- Ge1 Si1 W1 (space group #107), (110) surface plane, 6.9 Å thick film: DFT (PBE) electron work function 4.4 eV
- Co1 Si1 V1 (space group #216), (110) surface plane, 3.8 Å thick film: DFT (PBE) electron work function 4.4 eV
- Li3Bi, (0001) film, about 8 Å thick, with K for the outermost Li: HSE03 (remark: doubtful: this k-mesh is coarse for a metal) electron work function 1.7 eV
- Fe3 Ge1 (space group #221), (111) surface plane, 4.1 Å thick film: DFT (PBEsol) electron work function 4.8 eV
- Si1 Zr1, thin (010)-oriented layer, thickness of about 10 Å, with substitution of the outermost Zr by Pd: revPBE electron work function 4.9 eV
- Fe1 Pt1, thin (110)-oriented layer, thickness of about 8 Å, with substitution of the outermost Fe by Co: WC electron work function 4.9 eV
- Ge2 Mn1 Ni2 (space group #63), (001) surface plane, 9.6 Å thick film: DFT-LDA (remark: doubtful) electron work function 4.9 eV
- CrB-type CaSi (space group Cmcm), (100) surface, 11.2 Å film: DFT (r2SCAN) electron work function 3.6 eV
- Ti3CN2 (space group I4/mmm), (001) surface, 12.7 Å film: DFT (PBEsol) electron work function 3.0 eV
- O4 Ti1 V1 (space group #65), (010) surface plane, 9.9 Å thick film: vdW-DF2 electron work function 5.8 eV
- Mo1 N2 Ta1 (space group #164), (101̄0) surface plane, 7.5 Å thick film: DFT (PBE) electron work function 4.4 eV
- rock-salt GeC (space group #225), (001) surface plane, 19.5 Å thick film: r2SCAN+D3(BJ) electron work function 4.6 eV